The (010) face of LaPdAuSn2 (space group P2_1/m) (4.6 Å film) was studied in HSE, where its theoretical band gap equals 0.00 eV.
Sc3BiSeS5 (space group P2_1/m) was studied in r²SCANh, where its theoretical band gap equals 2.34 eV.
Within r²SCAN, Cs3RbPb4Br12 (space group Im-3m) is found to have a theoretical band gap of 2.04 eV.
The (110) face of Ti2MoPd (space group Fm-3m) (4.4 Å film) was studied in EV93, where its theoretical band gap equals 0.00 eV.
Within HSE, the (110) face of Hf4MoPd3 (space group P4/mmm) (11.5 Å film) is found to have a theoretical band gap of 0.00 eV.
The (11-20) face of Sn2GeSe3 (space group P3m1) (4.1 Å film) was studied in HISS, where its theoretical band gap equals 1.75 eV.
Within HISS, a (100) film of CaIrP (about 8 Å thick (on the ordered crystal's own axes), with La for the outermost Ca) is found to have a theoretical band gap of 0.00 eV.
A sheet of ScSiSe3 (space group R-3) (2 layers) was studied in rMS-RPBEl, where its theoretical band gap equals 1.56 eV.
The (110) face of MgHfNiZn (space group F-43m) (11.1 Å film) was studied in HSE, where its theoretical band gap equals 0.00 eV.
Within HSE, the (110) surface of MgTiIrGa (space group F-43m) (19.7 Å film) is found to have a theoretical band gap of 0.00 eV.
Within HSE, the (100) face of HgZn4Te5 (space group Imm2) (6.5 Å film) is found to have a theoretical band gap of 2.32 eV.
Na2Li2HfO4 (space group C2/m) was studied in r²SCAN, where its theoretical band gap equals 3.90 eV.
Zr2TaSiC4 (space group P3m1) was studied in HSE, where its theoretical band gap equals 0.00 eV.
A film, in (100) orientation, of Zr2AlSi2 (about 8 Å thick (on the ordered crystal's own axes)) was studied in HSE, where its theoretical band gap equals 0.00 eV.
Within rev-vdW-DF2, the (110) face of Pd4Ag (space group Immm) (9.0 Å film) is found to have a theoretical band gap of 0.00 eV.
La4Zn4SiGe3 (space group C2) was studied in HSE, where its theoretical band gap equals 0.00 eV.
Within HSE, the (010) face of Au3Sn2Bi (space group P2_1/m) (8.4 Å film) is found to have a theoretical band gap of 0.00 eV.
The (110) face of CoPt2Pd (space group P4/mmm) (5.7 Å film) was studied in r²SCAN, where its theoretical band gap equals 0.00 eV.
Within HSE, the (11-20) face of Al2PAs (space group R-3m) (9.0 Å film) is found to have a theoretical band gap of 0.00 eV.
Within r²SCAN, the (010) surface of Sr2Ir2CuSi3 (space group Amm2) (8.4 Å film) is found to have a theoretical band gap of 0.00 eV.
Within SOGGA, Co5In2Ni (space group Cm) is found to have a theoretical band gap of 0.00 eV.
The (010) face of CoPt5 (space group Cmmm) (11.6 Å film) was studied in HSE03, where its theoretical band gap equals 0.00 eV.
Within HSE06@PBE, an isolated sheet of antimony sulfide (Sb2S3) is found to have a theoretical band gap of 1.78 eV.
The (001) face of Ir2Ni (space group Pnma) (3.9 Å film) was studied in HISS, where its theoretical band gap equals 0.00 eV.